Relaxed structures from a DFT study of interstitial O near the interface of amorphous ZrO2 on amorphous Al2O3

They can include metastable forms and reference structures, such as a clean host or a free molecule. Learned potentials proposed many of the starting structures, and made any amorphous part.

A periodic cell (Al52O159Zr40, charge +1, net moment 1 μB), relaxed in r2SCAN:
251
Lattice="11 0 0 0 11 0 0 0 23.5601" pbc="T T T"
O 0.708 4.49 0.102
Zr 0.014 6.522 0.169
Zr 1.103 9.446 0.332
Zr 4.609 2.241 0.432
O 2.315 0.123 0.508
O 9.606 3.072 0.495
O 3.797 5.359 0.497
O 7.002 7.201 0.524
Zr 8.099 1.802 0.81
Zr 4.426 9.976 0.997
O 9.938 8.162 1.068
Zr 7.976 8.861 1.076
O 1.445 7.58 1.406
O 4.333 7.728 1.388
O 8.479 10.92 1.435
O 7.452 4.929 1.545
O 0.841 1.896 1.616
O 6.214 9.743 1.813
Zr 5.379 5.741 1.876
O 4.324 1.043 1.996
O 4.994 3.654 2.018
Zr 0.007 3.748 2.14
O 10.218 5.74 2.094
O 0.651 9.862 2.311
O 6.941 1.658 2.61
O 3.245 9.827 2.638
Zr 2.021 0.565 2.733
O 1.645 4.28 3.021
Zr 10.712 8.018 3.006
Zr 2.955 7.866 3.177
O 8.439 8.962 3.151
Zr 8.341 5.28 3.323
O 6.696 6.654 3.342
O 3.962 6.123 3.372
Zr 7.315 10.79 3.373
O 9.483 3.493 3.538
Zr 5.12 2.391 3.623
O 1.279 6.956 3.925
O 3.22 1.603 4.087
O 6.966 3.96 4.238
O 9.41 6.917 4.315
O 8.912 0.575 4.359
O 0.9 0.73 4.434
Zr 2.611 5.01 4.579
O 6.134 9.571 4.647
O 4.377 3.926 4.72
Zr 7.527 7.901 4.806
O 10.983 8.939 4.888
Zr 8.326 2.474 5.042
O 3.376 8.465 5.061
O 6.386 1.505 5.183
Zr 10.405 10.756 5.547
O 1.739 3.434 5.614
O 7.516 6.062 5.789
Zr 2.235 1.451 5.936
O 8.626 9.312 5.864
Zr 5.831 4.767 5.996
Zr 10.908 7.157 6.076
Zr 4.588 9.571 6.112
O 1.618 5.939 6.203
O 4.058 0.494 6.278
O 10.04 1.953 6.264
O 10.201 5.177 6.266
O 4.2 5.976 6.484
O 7.728 3.466 6.712
O 6.314 8.186 6.688
O 1.276 10.857 6.759
O 4.862 3.3 7.208
Zr 0.744 4.164 7.236
Zr 5.75 1.454 7.447
O 1.116 8.122 7.441
O 7.799 0.824 7.645
Zr 8.528 5.253 7.575
O 9.939 10.499 7.624
Zr 2.889 6.916 7.717
O 9.498 7.238 7.744
Zr 7.857 9.735 7.666
O 5.825 10.36 7.83
O 1.581 2.348 7.899
O 3.742 8.807 7.936
O 6.459 5.277 7.993
O 6.533 7.777 7.953
Zr 9.59 1.641 8.251
O 10.023 3.766 8.433
Zr 0.779 9.887 8.486
O 1.555 5.483 8.58
O 4.021 1.026 8.871
Zr 5.097 4.243 9.058
O 6.198 2.454 9.222
O 0.052 0.784 9.53
O 4.125 6.097 9.451
O 8.471 9.346 9.548
O 8.591 5.585 9.617
Zr 4.342 10.084 9.551
Zr 2.262 1.796 9.786
O 3.218 3.667 9.799
O 2.228 10.462 9.824
Zr 9.512 7.442 9.943
O 8.953 2.185 10.128
O 0.099 8.733 10.065
O 5.808 8.548 10.206
O 2.323 7.442 10.313
Zr 2.123 5.36 10.532
O 5.913 0 10.607
O 0.829 3.722 10.648
Zr 9.609 4.062 10.65
Zr 5.664 1.914 11.126
O 5.609 4.062 11.092
O 10.691 6.083 11.11
Zr 4.497 7.305 11.119
Zr 7.323 9.645 11.228
O 3.743 1.582 11.442
Zr 10.206 0.864 11.476
O 3.705 9.171 11.467
O 8.478 7.865 11.619
Zr 1.589 8.976 11.609
O 1.319 1.448 11.762
O 8.232 0.373 11.96
O 8.262 4.468 12.171
O 3.276 5.93 12.216
O 6.195 6.583 12.223
O 10.199 2.737 12.291
Al 6.538 4.849 12.303
O 10.96 10.122 12.31
Al 0.91 3.179 12.376
Al 2.77 1.227 12.913
Al 10.802 6.296 12.894
O 6.489 2.125 12.961
O 1.162 7.475 13.039
Al 7.578 7.365 13.139
O 0.725 4.799 13.207
O 6.985 9.12 13.189
O 2.13 10.474 13.408
Al 8.13 1.357 13.547
O 2.255 2.906 13.545
O 9.134 6.328 13.701
O 4.272 0.641 13.823
Al 2.777 6.593 13.824
O 9.831 0.753 13.874
O 6.633 4.635 14.063
O 3.589 8.194 14.127
Al 0.334 10.689 14.075
Al 8.421 4.567 14.161
Al 5.636 1.538 14.423
Al 3.603 10.018 14.433
O 8.661 2.836 14.481
O 7.044 0.478 14.744
O 4.397 5.87 14.668
Al 1.55 4.086 14.846
O 6.794 7.323 14.913
Al 6.87 9.709 14.862
O 0.871 1.208 15.078
Al 10.239 2.132 15.105
Al 4.933 7.539 15.188
Al 5.41 4.618 15.318
O 1.962 5.832 15.26
O 10.828 9.647 15.406
O 10.848 3.844 15.488
O 5.198 9.497 15.453
O 5.226 2.821 15.578
O 8.241 9.18 15.841
O 8.434 5.214 15.976
O 3.071 10.791 15.954
Al 8.215 7.31 16.091
Al 2.197 1.332 16.227
O 2.403 3.19 16.172
O 9.989 7.08 16.385
O 9.654 1.225 16.515
Al 10.248 5.19 16.614
Al 9.334 10.424 16.55
Al 0.06 8.454 16.687
O 4.321 7.359 16.849
Al 2.262 6.251 17
O 5.851 4.893 17.068
Al 4.347 10.297 17.18
Al 5.501 2.405 17.344
O 1.629 7.919 17.34
O 5.295 0.73 17.464
Al 7.64 4.665 17.513
O 7.245 2.851 17.554
O 0.713 5.509 17.554
O 7.362 7.153 17.674
Al 8.515 1.66 17.754
O 10.346 9.683 17.825
O 8.026 10.98 17.811
O 2.456 1.537 17.937
Al 2.514 3.381 17.964
Al 5.617 7.618 17.993
O 9.567 4.369 18.11
O 3.177 5.177 18.091
O 5.536 9.34 18.204
O 2.973 10.065 18.398
O 4.378 3.152 18.582
Al 4.886 4.971 18.628
Al 2.122 8.655 18.875
Al 6.886 10.236 18.887
O 1.137 3.541 19.132
Al 0.123 5.047 19.224
O 9.13 2.044 19.334
O 7.601 5.116 19.263
Al 2.654 0.501 19.44
O 5.314 6.576 19.352
Al 10.668 10.361 19.43
Al 8.01 6.958 19.45
O 0.827 0.618 19.736
O 9.737 6.849 19.66
O 7.653 8.839 19.694
Al 8.789 3.825 19.774
O 0.675 8.978 19.858
O 1.095 6.219 20.212
O 3.034 7.9 20.157
O 6.677 0.414 20.273
Al 0.95 2.294 20.37
O 5.315 4.413 20.431
O 2.707 1.99 20.474
Al 3.939 3.2 20.568
Al 10.994 7.549 20.619
O 9.42 10.762 20.586
Al 8.241 1.264 20.716
O 10.228 4.229 20.734
O 3.72 10.634 20.762
O 7.806 3.022 21.049
Al 2.674 6.293 20.997
Al 5.737 6.055 21.129
O 7.273 6.953 21.184
O 2.954 4.52 21.341
Al 3.944 8.889 21.344
Al 5.253 0.288 21.44
Al 7.22 8.691 21.396
O 5.027 2.21 21.59
O 5.634 9.358 21.698
Al 6.342 3.442 21.827
O 4.351 6.932 21.893
O 0.403 2.381 22.077
O 0.056 8.068 22.333
Al 9.47 10.605 22.336
O 8.416 0.996 22.498
Al 10.315 3.834 22.531
O 6.365 5.051 22.557
O 8.344 9.274 22.624
O 1.984 6.374 22.706
O 9.386 5.492 22.929
O 3.105 8.878 23.024
Al 2.476 4.528 23.108
O 0.009 10.932 23.079
O 5.109 0.349 23.228
Al 1.249 1.507 23.444
O 2.733 2.756 23.427
O 6.546 2.703 23.502
Al 7.715 5.699 23.478
Al 3.461 7.076 23.508

A periodic cell (Al52O159Zr40, charge -1, net moment 1 μB), relaxed in r2SCAN:
251
Lattice="11 0 0 0 11 0 0 0 23.5601" pbc="T T T"
O 0.73 4.501 0.127
Al 3.311 7.142 0.09
Zr 0.048 6.549 0.175
Zr 1.139 9.473 0.34
Zr 4.654 2.245 0.404
O 9.612 3.098 0.502
O 7.099 7.254 0.526
O 2.361 0.146 0.565
O 3.762 5.417 0.554
Zr 8.143 1.782 0.812
O 8.848 10.889 0.976
O 10.104 8.269 1.054
Zr 8.053 8.938 1.071
Zr 4.523 9.993 1.064
O 1.703 7.562 1.269
O 4.423 7.787 1.42
O 0.88 1.935 1.635
O 7.445 4.985 1.569
O 6.389 9.915 1.778
Zr 5.383 5.804 1.893
O 4.373 1.067 1.983
O 5.028 3.663 1.992
Zr 0.037 3.798 2.144
O 10.246 5.813 2.067
O 0.793 9.832 2.36
O 7.009 1.55 2.559
Zr 2.11 0.6 2.746
O 3.367 9.871 2.73
Zr 10.668 8.094 3.049
O 1.642 4.319 3.082
O 8.51 9.008 3.129
Zr 2.983 7.928 3.262
Zr 8.326 5.336 3.358
O 3.95 6.143 3.375
O 6.678 6.671 3.427
O 9.513 3.589 3.528
Zr 5.214 2.382 3.564
Zr 7.359 10.759 3.638
O 1.25 7.089 3.899
O 9.133 0.802 4.075
O 3.327 1.593 4.105
O 6.969 3.91 4.208
O 9.407 6.911 4.287
O 1.003 0.764 4.454
O 5.973 9.484 4.454
Zr 2.684 4.991 4.627
O 4.434 3.898 4.689
O 10.835 9.005 4.92
Zr 8.395 2.513 4.977
Zr 7.518 7.925 4.959
O 6.53 1.377 5.089
O 3.38 8.353 5.195
O 8.261 10.019 5.531
Zr 10.403 10.886 5.475
O 1.839 3.39 5.655
O 7.543 5.952 5.773
Zr 2.366 1.41 5.976
Zr 5.841 4.747 5.987
O 1.555 5.897 6.15
Zr 10.789 7.123 6.056
O 10.132 5.05 6.174
Zr 4.741 9.436 6.157
O 4.175 0.435 6.282
O 10.013 1.963 6.268
O 4.137 5.889 6.433
O 9.004 8.167 6.608
O 7.643 3.379 6.715
O 6.43 8.331 6.666
O 1.308 10.874 6.769
O 4.841 3.255 7.201
Zr 0.702 4.138 7.174
O 1.086 8.112 7.379
Zr 5.768 1.435 7.454
Zr 8.485 5.118 7.604
Zr 2.834 6.902 7.63
Zr 7.801 9.728 7.559
O 9.926 10.507 7.553
O 7.778 0.828 7.752
O 1.524 2.326 7.923
O 5.799 10.371 7.936
O 6.418 5.281 7.985
O 9.802 6.777 7.986
O 3.734 8.735 7.989
Zr 9.576 1.6 8.266
O 9.991 3.728 8.444
Zr 0.733 9.848 8.425
O 1.569 5.43 8.531
O 3.971 1.013 8.881
Zr 5.079 4.223 9.043
O 6.161 2.43 9.243
O 4.087 6.062 9.441
O 8.374 9.158 9.442
O 0.002 0.717 9.547
Zr 4.306 10.053 9.54
O 8.469 5.483 9.69
Zr 2.228 1.764 9.773
O 3.208 3.626 9.795
O 2.181 10.414 9.809
Zr 9.494 7.356 9.986
O 0.045 8.706 10.049
O 8.94 2.149 10.152
O 5.777 8.496 10.178
O 2.263 7.396 10.318
Zr 2.12 5.319 10.483
O 0.809 3.705 10.659
Zr 9.571 4.026 10.664
O 5.854 10.957 10.674
Zr 5.614 1.887 11.129
O 5.584 4.046 11.096
O 10.646 6.033 11.144
Zr 4.468 7.27 11.092
Zr 7.296 9.588 11.172
Zr 10.189 0.832 11.486
O 3.7 1.567 11.457
O 3.666 9.125 11.459
Zr 1.554 8.948 11.564
O 8.458 7.851 11.658
O 1.287 1.425 11.772
O 8.223 0.311 11.95
O 8.243 4.435 12.212
O 3.244 5.902 12.212
O 6.167 6.56 12.225
O 10.178 2.708 12.315
Al 6.519 4.83 12.301
O 10.938 10.085 12.323
Al 0.886 3.164 12.382
Al 2.735 1.208 12.923
Al 10.779 6.271 12.919
O 6.472 2.097 12.955
O 1.134 7.453 13.044
Al 7.537 7.355 13.144
O 0.688 4.771 13.239
O 6.923 9.106 13.163
O 2.107 10.46 13.414
Al 8.108 1.322 13.534
O 2.232 2.891 13.552
O 9.109 6.316 13.723
O 4.244 0.634 13.839
Al 2.741 6.584 13.809
O 9.807 0.719 13.884
O 6.609 4.623 14.069
O 3.555 8.18 14.139
Al 0.317 10.657 14.082
Al 8.398 4.541 14.157
Al 5.618 1.522 14.424
Al 3.575 10.004 14.434
O 8.633 2.807 14.488
O 7.022 0.456 14.737
O 4.376 5.862 14.672
Al 6.847 9.686 14.841
Al 1.527 4.071 14.851
O 6.769 7.321 14.914
O 0.855 1.19 15.078
Al 10.218 2.11 15.097
Al 4.903 7.53 15.188
Al 5.387 4.611 15.318
O 1.947 5.819 15.263
O 5.176 9.484 15.449
O 10.821 9.635 15.44
O 10.829 3.819 15.501
O 5.21 2.816 15.571
O 8.23 9.171 15.821
O 8.423 5.204 15.973
O 3.04 10.767 15.959
Al 8.204 7.301 16.081
Al 2.178 1.315 16.234
O 2.386 3.173 16.177
O 9.974 7.074 16.409
O 9.647 1.208 16.511
Al 10.238 5.176 16.617
Al 9.322 10.41 16.559
Al 0.041 8.452 16.736
O 4.302 7.356 16.853
Al 2.256 6.244 17.002
O 5.839 4.883 17.066
Al 4.332 10.288 17.175
Al 5.491 2.401 17.338
O 5.268 0.731 17.418
O 1.617 7.91 17.361
O 7.237 2.839 17.541
Al 7.627 4.649 17.5
O 0.708 5.496 17.55
Al 8.509 1.651 17.745
O 7.344 7.157 17.661
O 8 10.977 17.79
O 2.456 1.526 17.942
O 10.319 9.691 17.865
Al 2.515 3.369 17.971
Al 5.603 7.617 17.994
O 9.569 4.349 18.1
O 3.179 5.161 18.076
O 5.534 9.34 18.196
O 2.97 10.06 18.401
O 4.387 3.147 18.59
Al 4.886 4.969 18.641
Al 2.12 8.654 18.894
Al 6.891 10.219 18.884
O 1.141 3.536 19.14
Al 0.132 5.048 19.231
O 7.605 5.121 19.23
O 9.153 2.03 19.308
O 5.292 6.58 19.353
Al 8.017 6.948 19.435
Al 2.658 0.491 19.456
Al 10.643 10.365 19.504
O 9.75 6.827 19.649
O 7.688 8.835 19.666
O 0.834 0.615 19.753
Al 8.796 3.821 19.75
O 0.669 8.973 19.86
O 6.676 0.415 20.238
O 1.123 6.223 20.186
O 3.044 7.913 20.17
Al 0.963 2.291 20.386
O 5.319 4.431 20.441
O 2.723 1.991 20.473
Al 3.955 3.202 20.584
Al 0.004 7.537 20.62
Al 8.255 1.255 20.687
O 10.224 4.229 20.732
O 9.433 10.786 20.689
O 3.731 10.63 20.763
O 7.769 3.029 20.96
Al 2.696 6.306 21.014
O 7.264 6.953 21.148
Al 5.714 6.079 21.162
O 2.974 4.521 21.347
Al 5.272 0.273 21.43
Al 7.259 8.691 21.376
Al 3.966 8.871 21.381
O 5.05 2.216 21.596
O 5.666 9.359 21.654
Al 6.369 3.458 21.831
O 4.33 6.951 21.935
O 0.44 2.424 22.093
O 0.086 8.051 22.318
O 8.369 1.106 22.444
Al 10.336 3.855 22.544
Al 9.419 10.7 22.549
O 6.386 5.074 22.569
O 8.378 9.247 22.581
O 1.969 6.349 22.671
O 9.412 5.51 22.927
O 3.132 8.926 23.041
O 0.116 10.974 23.015
Al 2.498 4.548 23.12
O 5.122 0.337 23.216
O 2.773 2.775 23.429
Al 1.276 1.514 23.461
O 6.586 2.727 23.499
Al 7.742 5.722 23.5

A periodic cell (Al52O159Zr40, charge -1, net moment 1 μB), relaxed in r2SCAN:
251
Lattice="11 0 0 0 11 0 0 0 23.5601" pbc="T T T"
O 0.7 4.502 0.124
Al 3.272 7.132 0.089
Zr 0.014 6.553 0.161
Zr 4.62 2.24 0.424
Zr 1.108 9.462 0.383
O 9.598 3.087 0.507
O 3.721 5.404 0.547
O 7.085 7.255 0.484
O 2.305 0.144 0.569
Zr 8.124 1.772 0.843
O 10.095 8.287 1.047
Zr 8.027 8.92 1.079
Zr 4.488 9.976 1.059
O 1.67 7.548 1.261
O 4.378 7.763 1.417
O 8.636 10.92 1.366
O 7.415 4.983 1.596
O 0.849 1.941 1.655
O 6.317 9.827 1.772
Zr 5.345 5.787 1.885
O 4.33 1.055 1.987
O 4.99 3.648 1.999
O 10.232 5.856 2.088
Zr 10.994 3.809 2.151
O 0.757 9.812 2.389
O 6.944 1.568 2.585
O 3.325 9.857 2.717
Zr 2.079 0.593 2.763
O 1.609 4.322 3.069
Zr 10.637 8.051 3.056
O 8.497 8.941 3.123
O 6.643 6.729 3.347
Zr 2.975 7.916 3.266
Zr 8.265 5.328 3.422
O 3.934 6.124 3.378
O 9.463 3.583 3.521
Zr 7.433 10.761 3.541
Zr 5.191 2.362 3.583
O 1.246 7.074 3.907
O 9.116 0.788 4.144
O 3.299 1.577 4.112
O 6.909 3.878 4.195
O 9.382 6.935 4.34
O 6.001 9.54 4.433
O 0.982 0.748 4.462
Zr 2.645 4.984 4.624
O 4.376 3.873 4.697
Zr 7.474 7.926 4.895
Zr 8.374 2.517 5.028
O 10.821 8.963 4.969
O 6.525 1.406 5.147
O 3.406 8.367 5.183
Zr 10.397 10.854 5.505
O 1.77 3.404 5.648
O 7.484 5.914 5.595
O 8.336 9.841 5.554
Zr 2.341 1.438 5.98
Zr 5.807 4.73 5.965
O 10.109 5.054 6.099
Zr 10.827 7.125 6.075
Zr 4.761 9.469 6.131
O 1.537 5.91 6.16
O 4.158 0.45 6.301
O 10.026 1.948 6.289
O 4.12 5.893 6.395
O 6.44 8.306 6.624
O 7.703 3.456 6.724
O 1.286 10.92 6.784
O 8.901 7.581 7.071
O 4.869 3.263 7.207
Zr 0.681 4.175 7.205
O 1.164 8.167 7.348
Zr 5.787 1.427 7.448
Zr 8.523 5.293 7.502
Zr 7.82 9.653 7.548
Zr 2.869 6.926 7.617
O 9.923 10.411 7.552
O 7.799 0.794 7.706
O 1.572 2.374 7.931
O 6.423 5.346 7.912
O 5.836 10.355 7.913
O 3.781 8.749 7.982
O 10.33 6.523 8.15
Zr 9.552 1.619 8.264
O 9.982 3.759 8.428
Zr 0.761 9.859 8.431
O 1.709 5.399 8.514
O 4.032 1.027 8.9
Zr 5.154 4.263 9.028
O 6.215 2.453 9.222
O 10.993 0.733 9.517
O 4.151 6.086 9.457
O 8.398 9.192 9.472
Zr 4.337 10.059 9.537
O 8.457 5.58 9.626
Zr 2.274 1.794 9.769
O 3.287 3.628 9.811
O 2.21 10.444 9.803
Zr 9.501 7.396 9.973
O 0.071 8.729 10.05
O 8.938 2.187 10.142
O 5.805 8.517 10.183
O 2.29 7.401 10.318
Zr 2.192 5.323 10.476
O 0.842 3.75 10.639
Zr 9.566 4.088 10.616
O 5.885 10.976 10.667
Zr 5.627 1.91 11.095
O 5.629 4.069 11.08
O 10.612 6.057 11.15
Zr 4.5 7.294 11.104
Zr 7.322 9.613 11.186
Zr 10.204 0.87 11.459
O 3.723 1.577 11.466
O 3.684 9.146 11.457
Zr 1.571 8.963 11.56
O 1.302 1.458 11.747
O 8.5 7.877 11.678
O 8.246 0.335 11.944
O 8.258 4.473 12.188
O 3.278 5.916 12.221
O 6.192 6.587 12.232
O 10.187 2.749 12.273
Al 6.539 4.856 12.296
O 10.957 10.12 12.303
Al 0.892 3.198 12.361
Al 2.743 1.227 12.916
O 6.479 2.108 12.935
Al 10.785 6.289 12.913
O 1.148 7.468 13.038
O 0.697 4.793 13.239
Al 7.563 7.376 13.152
O 6.937 9.122 13.175
O 2.117 10.482 13.407
Al 8.12 1.346 13.518
O 2.226 2.904 13.546
O 9.122 6.326 13.736
Al 2.755 6.599 13.809
O 4.246 0.654 13.85
O 9.822 0.751 13.874
O 6.624 4.636 14.061
Al 8.413 4.562 14.148
O 3.567 8.197 14.144
Al 0.323 10.68 14.061
Al 5.629 1.545 14.407
Al 3.581 10.022 14.433
O 8.647 2.829 14.472
O 7.035 0.481 14.732
O 4.388 5.88 14.683
Al 1.53 4.081 14.844
Al 6.854 9.712 14.844
O 6.78 7.328 14.923
O 0.857 1.198 15.088
Al 10.223 2.124 15.098
Al 4.916 7.547 15.195
Al 5.406 4.629 15.315
O 1.957 5.828 15.259
O 10.819 9.64 15.402
O 10.834 3.829 15.503
O 5.188 9.503 15.457
O 5.222 2.834 15.561
O 8.231 9.182 15.825
O 8.427 5.21 15.982
O 3.043 10.769 15.962
Al 8.206 7.309 16.092
Al 2.189 1.322 16.23
O 2.393 3.183 16.174
O 9.979 7.082 16.402
O 9.636 1.221 16.512
Al 9.324 10.421 16.542
Al 10.238 5.182 16.617
Al 0.056 8.457 16.693
O 4.319 7.378 16.863
Al 2.254 6.243 16.997
O 5.849 4.891 17.07
Al 4.347 10.293 17.171
Al 5.489 2.414 17.327
O 1.625 7.914 17.342
O 5.267 0.745 17.416
O 7.236 2.842 17.539
Al 7.636 4.647 17.507
O 0.71 5.496 17.546
O 7.354 7.168 17.68
Al 8.5 1.65 17.755
O 10.342 9.696 17.822
O 8.014 10.97 17.811
O 2.462 1.533 17.941
Al 2.519 3.376 17.968
Al 5.612 7.631 18.01
O 9.57 4.356 18.11
O 3.183 5.171 18.077
O 5.549 9.356 18.212
O 2.979 10.061 18.396
O 4.389 3.157 18.589
Al 4.892 4.978 18.641
Al 2.133 8.649 18.878
Al 6.91 10.216 18.916
O 1.144 3.535 19.139
Al 0.13 5.043 19.224
O 7.6 5.109 19.245
O 9.115 2.048 19.328
Al 2.669 0.493 19.449
O 5.301 6.584 19.364
Al 10.675 10.367 19.435
Al 8.005 6.943 19.455
O 0.841 0.62 19.746
O 9.738 6.828 19.65
O 7.678 8.828 19.713
Al 8.794 3.829 19.775
O 0.673 8.974 19.837
O 1.122 6.228 20.165
O 3.043 7.911 20.165
O 6.683 0.417 20.271
Al 0.973 2.295 20.391
O 5.324 4.428 20.45
O 2.728 1.99 20.473
Al 3.957 3.204 20.582
Al 0.002 7.538 20.6
O 9.433 10.782 20.587
Al 8.242 1.273 20.723
O 10.232 4.235 20.738
O 3.73 10.625 20.761
O 7.808 3.038 21.048
Al 2.686 6.303 21.008
Al 5.7 6.071 21.183
O 7.257 6.934 21.171
O 2.964 4.518 21.342
Al 5.258 0.273 21.446
Al 7.239 8.669 21.421
Al 3.95 8.868 21.39
O 5.047 2.213 21.592
O 5.652 9.351 21.685
Al 6.359 3.45 21.858
O 4.309 6.944 21.939
O 0.416 2.401 22.092
O 0.041 8.059 22.297
Al 9.49 10.629 22.35
O 8.426 1.014 22.491
Al 10.313 3.845 22.55
O 6.352 5.06 22.601
O 8.382 9.281 22.602
O 1.934 6.348 22.654
O 9.383 5.495 22.939
O 3.099 8.92 23.041
Al 2.466 4.541 23.113
O 0.045 10.954 23.065
O 5.086 0.337 23.223
O 2.739 2.768 23.427
Al 1.245 1.523 23.486
O 6.565 2.689 23.51
Al 7.719 5.702 23.527
